First-principles data

Sr$_3$Ga$_3$SbSi$_2$O$_{14}$ (P321, #150), (10$\bar{1}$0) slab, top layer O, then Sr, from the bulk band edges | r2SCAN | electron affinity 3.06 eV
CdS$_{1-x}$Se$_x$ (x = 0.636) (P6$_3$mc, #186), randomly mixed alloy | r2SCAN+rVV10 | energy of mixing 3.6 meV atom⁻¹ | regular-solution coefficient of the mixing energy 0.031 eV per shared site | density 5.34 g cm⁻³ | deviation from Vegard's law, (V − V$_{Vegard}$)/V$_{Vegard}$ -0.1 %
Ba$_2$GeO$_4$ (barium orthogermanate) (P2$_1$/c, #14), missing germanium atom (VGe), at the chemical potential limit most favorable to the defect | r2SCAN with HSE06 band edges (remark: further charges may be stable) | formation energy in the -3 charge state with the Fermi level at the valence band maximum 11.53 eV | formation energy in the -4 charge state with the Fermi level at the valence band maximum 14.89 eV
MgIrAsO$_6$ (P$\bar{3}$1c, #163), (10$\bar{1}$0) slab, top layer AsO$_2$ (out of IrAsO$_4$), then IrO$_2$ (out of IrAsO$_4$) and Mg$_2$O$_4$ | r2SCAN | average surface stress (f$_{xx}$ + f$_{yy}$)/2 (positive in tension) -0.7 N/m
beta-silicon nitride (P6$_3$/m, #176), oxygen-oxygen pair ($\mathrm{O_{i}}$–$\mathrm{O_{i}}$) | r2SCAN (remark: O_i–O_i can rearrange into a lower defect) | metastable triple acceptor level (3-/2-) above E$_v$ 4.09 eV
ordered W$_{0.25}$Mo$_{0.75}$S$_2$ (P$\bar{6}$m2, #187), (0001) slab, top layer S, then Mo, S, S, Mo, S, S and W and, on the other side, top layer S, then Mo, S, S and W | r2SCAN+rVV10 | mean E$_{surf}$ 0.20 J m⁻² | cleavage energy E$_{cl}$ 24.7 meV Å⁻² | mean direction-averaged surface stress (tensile positive) 0.0 N/m
BaLa$_2$NiO$_5$ (Immm, #71), (011) slab, top layer half a layer of Ba, then O, from the bulk band edges | HSE06 | electron affinity 0.08 eV
Zn$_3$BeS$_4$ (I$\bar{4}$2m, #121), lithium substituting for beryllium (LiBe) | r2SCAN with HSE06 band edges | acceptor level (-/0) above E$_v$ 0.41 eV | acceptor level (-/0) below E$_c$ 3.59 eV
Ba$_3$Sr$_3$Sb$_2$N$_2$ (P6$_3$/mmc, #194), manganese substituting for strontium (MnSr) | r2SCAN+rVV10 with HSE06 band edges (remark: further charges may be stable) | number of unpaired electrons in the +2 charge state 3 | number of unpaired electrons in the +1 charge state 4 | number of unpaired electrons in the 0 charge state 5
ZrNi4In (F-43m), neutral Ni vacancy, Ni-rich | r2SCAN | formation enthalpy 1.59 eV
Mg$_2$(SeO$_3$)F$_2$ (Pnma, #62), oxygen-on-fluorine antisite defect (OF) | r2SCAN with HSE06 band edges | number of unpaired electrons in the +1 charge state 0.00 | number of unpaired electrons in the 0 charge state 1 | number of unpaired electrons in the -1 charge state 0.00
cadmium tin phosphide chalcopyrite, cadmium-on-tin antisite defect (CdSn), at the chemical potential limit most favorable to the defect | r2SCAN+rVV10 with HSE06 band edges | formation energy ΔE$_f$ with the Fermi level at the center of the bandgap 1.31 eV